Computed values

Task: estimate the r2SCAN meta-GGA result for the (110) surface plane of tetragonal TiNi2Cu [I4/mmm, tetragonal] (no spin).
Answer: work function Φ 4.31 eV

Q: What does r2SCAN meta-GGA give for the (010) surface of NiCu10ZnGe4 [P21/m] (no spin)?
A: The work function Φ is 4.77 eV.

Task: estimate the r2SCAN meta-GGA result for the (100) surface plane of monoclinic CaPtSiO5 [C2/c, monoclinic].
Answer: work function Φ 5.87 eV

Task: estimate the r2SCAN meta-GGA result for the (10-12) surface plane of hexagonal InTi3N2 [P6_3/mmc, hexagonal].
Answer: work function Φ 3.44 eV

Task: estimate the r²SCAN+rVV10 result for the (0001) surface plane of trigonal BiSnNb2S4 [P-3m1, trigonal].
Answer: work function Φ 6.02 eV

Q: What does r2SCAN meta-GGA give for the (001) surface plane of monoclinic HfHgAl [P2/m, monoclinic]?
A: The work function Φ is 4.30 eV.

Task: estimate the r2SCAN meta-GGA result for the (001) surface of LiBaN [P42/mmc].
Answer: work function Φ 2.47 eV

Task: estimate the r2SCAN meta-GGA result for the (211) surface of L12 HfPt3 [Pm-3m].
Answer: work function Φ 4.75 eV

Q: What does r2SCAN meta-GGA give for the (0001) surface plane of hexagonal W2Pt2C [P6_3/mmc, hexagonal]?
A: The work function Φ is 4.96 eV.

Task: estimate the r2SCAN meta-GGA result for the (100) surface plane of triclinic MnAl [P-1, triclinic].
Answer: work function Φ 4.25 eV

Task: estimate the r2SCAN meta-GGA result for the (110) surface plane of orthorhombic TaNi2Ir [Cmcm, orthorhombic] (no spin).
Answer: work function Φ 5.04 eV

Task: estimate the r²SCAN+D4 result for the (10-2) surface plane of monoclinic TiTe3 [P2_1/m, monoclinic].
Answer: work function Φ 4.56 eV